Computed values

Task: estimate the HSE result for AuCaF5 (space group P-1) ((001) biaxial strain, ε = +0.5%).
Answer: calculated electronic band gap 4.52 eV

Task: estimate the HSE result for CuPt4 (space group I4/m).
Answer: calculated electronic band gap 0.00 eV

Q: What does HSE give for WZr3 (space group Immm) (same cell size and shape as Ta3W)?
A: The calculated electronic band gap is 0.00 eV.

Q: What does DD-RSH-CAM give for WCaO4 (space group P2/c)?
A: The calculated electronic band gap is 6.49 eV.